Calculated properties

Q: What does DFT-r2SCAN give for Al1 Ga2 In3 Sb6 (P2)?
A: The lattice constant a is 6.341 Å, the lattice constant b is 6.376 Å and the lattice constant c is 10.02 Å.

Task: estimate the MACE-MPA-0 (machine-learned potential) result for Pd3 Pt5 (P4/mmm) (remark: without LO-TO splitting).
Answer: highest zone-center phonon frequency 193 cm⁻¹